## W₂MoS₆, two-dimensional crystal, +0.8% in-plane uniaxial strain perpendicular to the shortest lattice vector
GGA-PBE results
energy relative to the unstrained structure: 0.796 meV per atom
uniaxial stress (tension positive): 1.084 N/m

## cubic Cd₃HgTe₄ (space group P-43m), (001) in-plane biaxial strain of +2%
Stillinger-Weber (force field) results
energy relative to the unstrained structure: 4.827 meV per atom
direction-averaged in-plane stress σ_ip (positive for tension): 1.121 GPa

## rhombohedral In₅P₃As₂ (space group R3m), uniaxial [0001] strain of +0.5%
SevenNet-0 (machine-learned potential) results
energy relative to the unstrained structure: 0.143 meV per atom
stress along the uniaxial loading direction (positive for tension): 0.334 GPa

## SiO2 (space group Pna21), -1.5% biaxial strain in the (001) plane
Vashishta (force field) results
energy relative to the unstrained structure: 1.268 meV per atom
direction-averaged in-plane stress σ_ip (positive for tension): -0.961 GPa

## trigonal LiSbTe₂ (space group P-3m1), [0001] axis strained by -3%, remaining dimensions unchanged
MACE-MPA-0 (machine-learned potential) results
energy relative to the unstrained structure: 3.589 meV per atom
stress along the uniaxial loading direction (positive for tension): -1.448 GPa

## orthorhombic Hg₅S₂Se₂Te (space group Imm2), [010]–[100] shear strain: +1.5%
LDA results
energy relative to the unstrained structure: 0.147 meV per atom
shear stress component: 0.115 GPa

## orthorhombic MgZn₆O₇ (space group Imm2), (001) in-plane biaxial strain of +3%
MACE-MPA-0 (machine-learned potential) results
energy relative to the unstrained structure: 6.461 meV per atom
direction-averaged in-plane stress σ_ip (positive for tension): 2.690 GPa

## tetragonal Ba₂TiSnO₆ (space group P4/mmm), (001) in-plane biaxial strain of -1%
rigid-ion Morse (force field) results
energy relative to the unstrained structure: 2.214 meV per atom
direction-averaged in-plane stress σ_ip (positive for tension): -2.679 GPa

## Pb6SnSe7 (space group I4/mmm), +2% uniaxial strain along [001]
GFN1-xTB (tight binding) results
energy relative to the unstrained structure: 7.467 meV per atom
stress along the uniaxial loading direction (positive for tension): 4.157 GPa

## orthorhombic LaYAl₂O₆ (space group Imm2), (001) in-plane biaxial strain of +1%
MACE-MPA-0 (machine-learned potential) results
energy relative to the unstrained structure: 2.501 meV per atom
direction-averaged in-plane stress σ_ip (positive for tension): 3.620 GPa

## triclinic ScAlGa₆O₁₂ (space group P1), (001) in-plane biaxial strain of +0.75%
GGA-PBE results
energy relative to the unstrained structure: 0.975 meV per atom
direction-averaged in-plane stress σ_ip (positive for tension): 1.945 GPa

## Mg2Cd4ZnS7 (space group R-3m), -2% biaxial strain in the (0001) plane
GGA-PBE results
energy relative to the unstrained structure: 6.968 meV per atom
direction-averaged in-plane stress σ_ip (positive for tension): -2.960 GPa

## ScGa3N4 (space group Pm-3m), +1% biaxial strain in the (110) plane
GGA-PBEsol results
energy relative to the unstrained structure: 2.778 meV per atom
direction-averaged in-plane stress σ_ip (positive for tension): 4.628 GPa

## Al6P5As (space group P3m1), +1% biaxial strain in the (0001) plane
GGA-PBEsol results
energy relative to the unstrained structure: 2.253 meV per atom
direction-averaged in-plane stress σ_ip (positive for tension): 1.775 GPa

## orthorhombic MgCd₂Zn₂Te₅ (space group Imm2), (001) in-plane biaxial strain of +2%
PET-OMAD-S (machine-learned potential) results
energy relative to the unstrained structure: 3.409 meV per atom
direction-averaged in-plane stress σ_ip (positive for tension): 0.857 GPa

## WSeTe, two-dimensional crystal, biaxial strain ε_∥ = +3%
MS2 results
energy relative to the unstrained structure: 22.93 meV per atom
average in-plane stress σ_2D (+ tensile, − compressive): 3.543 N/m

## rhombohedral Ba₂PCl (space group R-3m), ε_biax = +3% in the (10-10) plane, all other strains zero
AM05 results
energy relative to the unstrained structure: 12.18 meV per atom
direction-averaged in-plane stress σ_ip (positive for tension): 1.714 GPa

## BaSrF2Cl2 (space group Imma), -0.5% uniaxial strain along [010]
PET-MAD-S 1.6 (machine-learned potential) results
energy relative to the unstrained structure: 0.095 meV per atom
stress along the uniaxial loading direction (positive for tension): -0.284 GPa

## orthorhombic Ta₂WMoSe₈ (space group Pmm2), ε_biax = +3.6% in the (010) plane, all other strains zero
PBE+D3(BJ) results
energy relative to the unstrained structure: 30.85 meV per atom
direction-averaged in-plane stress σ_ip (positive for tension): 6.472 GPa

## rock-salt ZnO, (110) in-plane biaxial strain of -2%
GGA-PBE results
energy relative to the unstrained structure: 7.310 meV per atom
direction-averaged in-plane stress σ_ip (positive for tension): -5.592 GPa

## hexagonal V₂NbN₃ (space group P-6), (0001) in-plane biaxial strain of +0.75%
PET-OMAD-S (machine-learned potential) results
energy relative to the unstrained structure: 2.010 meV per atom
direction-averaged in-plane stress σ_ip (positive for tension): 4.399 GPa

## orthorhombic Cr₂WMoN₄ (space group Pmm2), ε_biax = +1.5% in the (001) plane, all other strains zero
SevenNet-0 (machine-learned potential) results
energy relative to the unstrained structure: 9.890 meV per atom
direction-averaged in-plane stress σ_ip (positive for tension): 10.66 GPa

## Ta2WMoSi8 (space group Cmm2), -2% biaxial strain in the (100) plane
MACE-MPA-0 (machine-learned potential) results
energy relative to the unstrained structure: 22.35 meV per atom
direction-averaged in-plane stress σ_ip (positive for tension): -13.36 GPa

## C15 NbCo₂, (001) in-plane biaxial strain of +1%
PET-MAD-S 1.6 (machine-learned potential) results
energy relative to the unstrained structure: 2.378 meV per atom
direction-averaged in-plane stress σ_ip (positive for tension): 3.064 GPa

## Ga₃TeS₂, two-dimensional crystal, +3% in-plane uniaxial strain perpendicular to the shortest lattice vector, other dimensions fixed
GGA-PBE results
energy relative to the unstrained structure: 5.477 meV per atom
uniaxial stress (tension positive): 1.923 N/m

## monoclinic GeSi₅N₈ (space group Pm), (001) in-plane biaxial strain of +0.75%
GGA-PBEsol results
energy relative to the unstrained structure: 1.612 meV per atom
direction-averaged in-plane stress σ_ip (positive for tension): 3.232 GPa

## orthorhombic W₂TeO₉ (space group Cmmm), uniaxial [001] strain of -3.6%
PET-OMat-S (machine-learned potential) results
energy relative to the unstrained structure: 37.11 meV per atom
stress along the uniaxial loading direction (positive for tension): -22.77 GPa

## tetragonal NiCuAl₂ (space group P4/mmm), uniaxial [001] strain of +3%
revPBE results
remark: doubtful
energy relative to the unstrained structure: 2.496 meV per atom

## tetragonal YPtZn (space group I4mm), [001]–[100] shear strain: +2.25%
PET-MAD-S 1.6 (machine-learned potential) results
energy relative to the unstrained structure: 0.634 meV per atom
shear stress component: 0.533 GPa

## C, two-dimensional crystal, +1% in-plane uniaxial strain perpendicular to the shortest lattice vector
GGA-PBE results
energy relative to the unstrained structure: 2.715 meV per atom
uniaxial stress (tension positive): 3.350 N/m

## cubic SrTiO₃, uniaxial [110] strain of -2%
GGA-PBEsol results
energy relative to the unstrained structure: 4.439 meV per atom
stress along the uniaxial loading direction (positive for tension): -5.987 GPa

## tetragonal Ba₃ZrHf₂O₉ (space group P4/mmm), uniaxial [001] strain of -3%
LDA results
energy relative to the unstrained structure: 15.15 meV per atom
stress along the uniaxial loading direction (positive for tension): -11.77 GPa